a wurtzite-type Al0.67Sc0.33N(0001) capacitor with Al-terminated CoAl(001) electrodes at zero bias (8 cation layers thick, ordered alloy with zigzag minority-cation chains, CsCl-type CoAl strained to match the film, abrupt interfaces, single domain) was studied in r2SCAN+rVV10 (remark: this method missed its lab check; sensitive to spin; includes any change in the interface's bonding), where its n-type Schottky barrier for P away from the electrode relative to P toward it equals -0.91 eV, its change in electron Schottky barrier height on polarization reversal, scaled to a thick film (P away from minus toward the electrode) equals -0.85 eV and its effective screening length of the metal–ferroelectric interface equals -0.035 Å.
Within RPBE on r2SCAN+rVV10 geometries, an MFM capacitor at V = 0 (film: Pca21 ZrO2 (001), both electrodes: V (110)) (8-cation-plane slab, vanadium in the bcc structure strained in plane to fit the ferroelectric, abrupt interfaces, no domain walls, polarization taken relative to the cubic CaF2-type phase) (remark: the same calculation in r2SCAN+rVV10 missed its lab check; a band edge is near the Fermi level in r2SCAN+rVV10, so carriers may spill into the film; includes any change in the interface's bonding) is found to have an n-type Schottky barrier for P away from the electrode relative to P toward it of 0.55 eV.
a wurtzite-type Zn0.67Mg0.33O(0001) capacitor with N-terminated NbN(111) electrodes at zero bias (film thickness 8 cation planes, less abundant cation ordered in zigzag chains, rock-salt-structured NbN strained in-plane to match the film, atomically sharp interfaces, single-domain state) was studied in PBEsol with a finer k-mesh on r2SCAN+rVV10 geometries (remark: the same calculation in r2SCAN+rVV10 missed its lab check; an electrode reconstructed; a band edge is near the Fermi level in r2SCAN+rVV10, so carriers may spill into the film; includes any change in the interface's bonding), where its n-type Schottky barrier for P away from the electrode relative to P toward it equals -0.17 eV.
Within PBEsol on r2SCAN+rVV10 geometries, a wurtzite GaN(0001) film sandwiched between two Cu(111) electrodes under short-circuit boundary conditions (8-cation-layer film, fcc Cu electrodes strained to the film's lattice, monodomain, sharp interfaces) (remark: the same calculation in r2SCAN+rVV10 missed its lab check; includes any change in the interface's bonding) is found to have an n-type Schottky barrier for P away from the electrode relative to P toward it of -0.08 eV.
a tetragonal P4mm BaTiO3(001) slab between two Ir-terminated IrAl(001) contacts held at the same potential (BaO-terminated film of 17 cation planes, IrAl electrodes (CsCl structure) coherently strained to the film, sharp interfaces, monodomain) was studied in PBEsol with a finer k-mesh on r2SCAN+rVV10 geometries (remark: the same calculation in r2SCAN+rVV10 missed its lab check; the electrode is strained by up to 6.2%; carriers spilled into the film in r2SCAN+rVV10, so barriers and fields reflect a pinned band edge, not the interface; includes any change in the interface's bonding), where its n-type Schottky barrier for P away from the electrode relative to P toward it equals -0.82 eV.
a shorted capacitor of wurtzite GaN (0001) between C-ended TaC(111) electrodes (8 cation planes thick, rock-salt TaC strained to fit the film, single domain) was studied in LDA on r2SCAN+rVV10 geometries (remark: the same calculation in r2SCAN+rVV10 missed its lab check; an interface reacted; includes any change in the interface's bonding), where its n-type Schottky barrier for P away from the electrode relative to P toward it equals -0.75 eV.
Within PBEsol with a finer k-mesh on r2SCAN+rVV10 geometries, a SrRuO3/t-BaTiO3 (P4mm)/SrRuO3 (001) junction with RuO2-terminated electrodes at zero bias (short circuit) (13 cation layers, BaO-terminated, cubic perovskite SrRuO3 strained to match the film, abrupt interfaces, single domain) (remark: the same calculation in r2SCAN+rVV10 missed its lab check; sensitive to spin; a band edge may be pinned at the Fermi level; includes any change in the interface's bonding) is found to have an n-type Schottky barrier for P away from the electrode relative to P toward it of 0.49 eV.
Within LDA on r2SCAN+rVV10 geometries, an MFM capacitor at V = 0 (film: Pca21 Hf0.5Zr0.5O2 (001), both electrodes: Mo (110)) (8-cation-layer monodomain film, cation-ordered, biaxially strained by -1%, sharp interfaces, bcc Mo electrodes strained to the film lattice, P referenced to cubic fluorite) (remark: the same calculation in r2SCAN+rVV10 missed its lab check; includes any change in the interface's bonding) is found to have an n-type Schottky barrier for P away from the electrode relative to P toward it of 0.00 eV.
Within PBEsol on r2SCAN+rVV10 geometries, an MFM capacitor at 0 V (ferroelectric: tetragonal P4mm PbTiO3 (001), both electrodes: Pt (001)) (13 cation planes thick, ending in TiO2, fcc Pt strained to fit the film, abrupt single-domain model) (remark: the same calculation in r2SCAN+rVV10 missed its lab check; a band edge is near the Fermi level in r2SCAN+rVV10, so carriers may spill into the film; includes any change in the interface's bonding) is found to have an n-type Schottky barrier for P away from the electrode relative to P toward it of 0.52 eV.
Within PBEsol with a finer k-mesh on r2SCAN+rVV10 geometries, a short-circuited SrVO3(001)/wurtzite AlN(0001)/SrVO3(001) capacitor with VO2-terminated electrodes (8 cation layers in the film, cubic perovskite-type SrVO3 strained to the film's in-plane lattice, sharp-interface monodomain model) (remark: the same calculation in r2SCAN+rVV10 missed its lab check; an electrode reconstructed; sensitive to spin; includes any change in the interface's bonding) is found to have an n-type Schottky barrier for P away from the electrode relative to P toward it of 1.52 eV.
Within r2SCAN+rVV10, a shorted capacitor of wurtzite Al0.67Sc0.33N (0001) between Au(111) electrodes (8 cation planes thick, ordered alloy with zigzag chains of the rarer cation, fcc Au strained to fit the film, abrupt single-domain model) (remark: this method missed its lab check; an electrode reconstructed; includes any change in the interface's bonding) is found to have an n-type Schottky barrier for P away from the electrode relative to P toward it of 0.72 eV, a change in electron Schottky barrier height on polarization reversal, scaled to a thick film (P away from minus toward the electrode) of 0.78 eV and an effective screening length of the metal–ferroelectric interface of 0.032 Å.
Within LDA on r2SCAN+rVV10 geometries, a wurtzite Al0.67Sc0.33N(0001) film sandwiched between two Pt(111) electrodes under short-circuit boundary conditions (8 cation planes thick, ordered alloy with zigzag chains of the rarer cation, fcc Pt strained to fit the film, abrupt single-domain model, with Si in place of all the outermost cations at its top interface, at the top electrode) (remark: the same calculation in r2SCAN+rVV10 missed its lab check; an electrode reconstructed; includes any change in the interface's bonding) is found to have an n-type Schottky barrier for P away from the electrode relative to P toward it of -0.65 eV.
a shorted capacitor of tetragonal (P4mm) BaTiO3 (001) between Ag(001) electrodes (17 cation planes thick, ending in BaO, fcc Ag strained to fit the film, abrupt single-domain model) was studied in PBEsol with a finer k-mesh on r2SCAN+rVV10 geometries (remark: the same calculation in r2SCAN+rVV10 missed its lab check; sensitive to the k-mesh; includes any change in the interface's bonding), where its n-type Schottky barrier for P away from the electrode relative to P toward it equals 0.68 eV.
Within spin-polarized r2SCAN+rVV10 on geometries relaxed without spin, the short-circuited W/o-Hf0.5Zr0.5O2/W heterostructure (polar Pca2_1 phase, all layers (001)-oriented) (monodomain ferroelectric 8 cation layers thick, bcc W strained to be commensurate with it, ordered cation sublattice, sharp interfaces, zero of polarization at cubic fluorite) (remark: the same calculation in r2SCAN+rVV10 missed its lab check; the electrode is strained by up to 5.2%; includes any change in the interface's bonding) is found to have an n-type Schottky barrier for P away from the electrode relative to P toward it of -0.21 eV.
the short-circuited W/o-ZrO2/W heterostructure (polar Pca2_1 phase, all layers (111)-oriented) (6-cation-plane slab, tungsten in the bcc structure strained in plane to fit the ferroelectric, abrupt interfaces, no domain walls, polarization taken relative to the cubic CaF2-type phase) was studied in PBEsol on r2SCAN+rVV10 geometries (remark: the same calculation in r2SCAN+rVV10 missed its lab check; the electrode is strained by up to 7.2%; includes any change in the interface's bonding), where its n-type Schottky barrier for P away from the electrode relative to P toward it equals -0.15 eV.
Within LDA on r2SCAN+rVV10 geometries, an MFM capacitor at 0 V (ferroelectric: tetragonal P4mm BaTiO3 (001), both electrodes: V (001)) (monodomain ferroelectric of 17 cation planes with TiO2 terminations, bcc vanadium epitaxially strained to it, atomically sharp interfaces) (remark: the same calculation in r2SCAN+rVV10 missed its lab check; the electrode is strained by up to 5.9%; carriers spilled into the film in r2SCAN+rVV10, so barriers and fields reflect a pinned band edge, not the interface; includes any change in the interface's bonding) is found to have an n-type Schottky barrier for P away from the electrode relative to P toward it of 0.21 eV.
a shorted capacitor of tetragonal (P4mm) PbTiO3 (001) between VN(001) electrodes (17 cation planes thick, ending in TiO2, rock-salt VN strained to fit the film, abrupt single-domain model) was studied in RPBE on r2SCAN+rVV10 geometries (remark: the same calculation in r2SCAN+rVV10 missed its lab check; the electrode is strained by up to 5.3%; sensitive to the k-mesh; carriers spilled into the film in r2SCAN+rVV10, so barriers and fields reflect a pinned band edge, not the interface; includes any change in the interface's bonding), where its n-type Schottky barrier for P away from the electrode relative to P toward it equals 0.53 eV.
Within RPBE on r2SCAN+rVV10 geometries, an MFM capacitor at 0 V (ferroelectric: tetragonal P4mm PbTiO3 (001), both electrodes: Rh (001)) (17 cation planes thick, ending in TiO2, fcc Rh strained to fit the film, abrupt single-domain model) (remark: the same calculation in r2SCAN+rVV10 missed its lab check; carriers spilled into the film in r2SCAN+rVV10, so barriers and fields reflect a pinned band edge, not the interface; includes any change in the interface's bonding) is found to have an n-type Schottky barrier for P away from the electrode relative to P toward it of 0.88 eV.
a shorted metal-ferroelectric-metal structure of Pca2_1 Hf0.5Zr0.5O2(001) with W-terminated WN(0001) as top and bottom electrodes (single-domain ordered-alloy film of 8 cation layers, abrupt interfaces, NiAs-type WN coherently strained to the film, cubic fluorite as the polarization reference) was studied in r2SCAN+rVV10 (remark: this method missed its lab check; the electrode is strained by up to 7.2%; includes any change in the interface's bonding), where its n-type Schottky barrier for P away from the electrode relative to P toward it equals 0.05 eV, its change in electron Schottky barrier height on polarization reversal, scaled to a thick film (P away from minus toward the electrode) equals 0.05 eV and its effective screening length of the metal–ferroelectric interface equals 0.004 Å.
a shorted capacitor of tetragonal (P4mm) KNbO3 (001) between TiC(001) electrodes (16 cation planes thick, ending in NbO2 below and KO above, rock-salt TiC strained to fit the film, abrupt single-domain model, at the bottom electrode) was studied in PBEsol with a finer k-mesh on r2SCAN+rVV10 geometries (remark: the same calculation in r2SCAN+rVV10 missed its lab check; the electrode is strained by up to 8.1%; sensitive to the k-mesh; carriers spilled into the film in r2SCAN+rVV10, so barriers and fields reflect a pinned band edge, not the interface; includes any change in the interface's bonding), where its n-type Schottky barrier for P away from the electrode relative to P toward it equals 0.41 eV.
a shorted metal-ferroelectric-metal structure of Pca2_1 Hf0.5Zr0.5O2(001) with Ti-terminated TiN(111) as top and bottom electrodes (8 cation planes thick, ordered alloy, rock-salt TiN strained to fit the film, abrupt single-domain model, polarization counted from cubic fluorite, with 1/2 O removed for each outermost cation at its top interface, at the top electrode) was studied in LDA on r2SCAN+rVV10 geometries (remark: the same calculation in r2SCAN+rVV10 missed its lab check; includes any change in the interface's bonding), where its n-type Schottky barrier for P away from the electrode relative to P toward it equals 0.32 eV.
a tetragonal P4mm PbTiO3(001) slab between two Ir-terminated IrAl(001) contacts held at the same potential (16 cation planes thick, ending in TiO2 below and PbO above, CsCl-type IrAl strained to fit the film, abrupt single-domain model, at the top electrode) was studied in TASK on r2SCAN+rVV10 geometries (remark: the same calculation in r2SCAN+rVV10 missed its lab check; the electrode is strained by up to 8.3%; carriers spilled into the film in r2SCAN+rVV10, so barriers and fields reflect a pinned band edge, not the interface; includes any change in the interface's bonding), where its n-type Schottky barrier for P away from the electrode relative to P toward it equals -0.05 eV.
a shorted capacitor of polar (Pca21) Hf0.5Zr0.5O2 (001) between Si-ended MoSi2(001) electrodes (8 cation planes thick, ordered alloy, tetragonal MoSi2 strained to fit the film, abrupt single-domain model, polarization counted from cubic fluorite) was studied in TASK on r2SCAN+rVV10 geometries (remark: the same calculation in r2SCAN+rVV10 missed its lab check; includes any change in the interface's bonding), where its n-type Schottky barrier for P away from the electrode relative to P toward it equals -0.79 eV.
a shorted metal/Al0.75Sc0.25N/metal structure ((0001)-oriented wurtzite film, Co(0001) electrodes) (8 cation planes across the film, ordered cation sublattice with zigzag chains of the minority species, film's in-plane lattice imposed on hcp Co, abrupt interfaces and a single domain assumed) was studied in r2SCAN+rVV10 (remark: this method missed its lab check; an electrode reconstructed; includes any change in the interface's bonding), where its n-type Schottky barrier for P away from the electrode relative to P toward it equals -0.34 eV, its change in electron Schottky barrier height on polarization reversal, scaled to a thick film (P away from minus toward the electrode) equals -0.34 eV and its effective screening length of the metal–ferroelectric interface equals -0.013 Å.
a shorted HfO2-based FeCAP (Pca21 phase, (001) orientation) with MoSi2(001) electrodes terminated by silicon (8 cation planes thick, tetragonal MoSi2 strained to fit the film, abrupt single-domain model, polarization counted from cubic fluorite) was studied in TASK on r2SCAN+rVV10 geometries (remark: the same calculation in r2SCAN+rVV10 missed its lab check; includes any change in the interface's bonding), where its n-type Schottky barrier for P away from the electrode relative to P toward it equals -0.78 eV.
Within LDA on r2SCAN+rVV10 geometries, a shorted metal-ferroelectric-metal structure of Pca2_1 Hf0.5Zr0.5O2(001) with C-terminated TiC(111) as top and bottom electrodes (8 cation planes thick, ordered alloy, rock-salt TiC strained to fit the film, single domain, polarization counted from cubic fluorite) (remark: the same calculation in r2SCAN+rVV10 missed its lab check; an electrode reconstructed; an interface reacted; includes any change in the interface's bonding) is found to have an n-type Schottky barrier for P away from the electrode relative to P toward it of -0.20 eV.
a wurtzite GaN(0001) film sandwiched between two Rh(111) electrodes under short-circuit boundary conditions (8-cation-layer film, fcc Rh electrodes strained to the film's lattice, monodomain, sharp interfaces) was studied in RPBE on r2SCAN+rVV10 geometries (remark: the same calculation in r2SCAN+rVV10 missed its lab check; includes any change in the interface's bonding), where its n-type Schottky barrier for P away from the electrode relative to P toward it equals -0.17 eV.
Within LDA on r2SCAN+rVV10 geometries, a wurtzite GaN(0001) film sandwiched between two Au(111) electrodes under short-circuit boundary conditions (8-cation-layer film, fcc Au electrodes strained to the film's lattice, monodomain, sharp interfaces) (remark: the same calculation in r2SCAN+rVV10 missed its lab check; includes any change in the interface's bonding) is found to have an n-type Schottky barrier for P away from the electrode relative to P toward it of 0.73 eV.
Within TASK on r2SCAN+rVV10 geometries, a SrMoO3/t-BaTiO3 (P4mm)/SrMoO3 (001) junction with SrO-terminated electrodes at zero bias (short circuit) (17 cation layers, TiO2-terminated, cubic perovskite SrMoO3 strained to match the film, abrupt interfaces, single domain) (remark: the same calculation in r2SCAN+rVV10 missed its lab check; carriers spilled into the film in r2SCAN+rVV10, so barriers and fields reflect a pinned band edge, not the interface; includes any change in the interface's bonding) is found to have an n-type Schottky barrier for P away from the electrode relative to P toward it of 0.56 eV.
Within LDA on r2SCAN+rVV10 geometries, an MFM capacitor at V = 0 (film: Pca21 Hf0.5Zr0.5O2 (111), both electrodes: Ru (0001)) (6 cation planes thick, ordered alloy, hcp Ru strained to fit the film, abrupt single-domain model, polarization counted from cubic fluorite, with 1/2 O removed for each outermost cation at its top interface, at the bottom electrode) (remark: the same calculation in r2SCAN+rVV10 missed its lab check; includes any change in the interface's bonding) is found to have an n-type Schottky barrier for P away from the electrode relative to P toward it of -0.22 eV.
a short-circuited SrMoO3(001)/wurtzite AlN(0001)/SrMoO3(001) capacitor with MoO2-terminated electrodes (8 cation planes thick, cubic perovskite SrMoO3 strained to fit the film, single domain) was studied in PBEsol on r2SCAN+rVV10 geometries (remark: the same calculation in r2SCAN+rVV10 missed its lab check; an electrode reconstructed; an interface reacted; sensitive to spin; includes any change in the interface's bonding), where its n-type Schottky barrier for P away from the electrode relative to P toward it equals 1.20 eV.
a shorted metal-ferroelectric-metal structure of Pca2_1 HfO2(111) with W-terminated WN(0001) as top and bottom electrodes (film: 6 cation layers, single domain, electrodes: NiAs-type WN strained to film, interfaces: abrupt, polarization reference: cubic fluorite) was studied in TASK on r2SCAN+rVV10 geometries (remark: the same calculation in r2SCAN+rVV10 missed its lab check; the electrode is strained by up to 5.0%; includes any change in the interface's bonding), where its n-type Schottky barrier for P away from the electrode relative to P toward it equals -0.77 eV.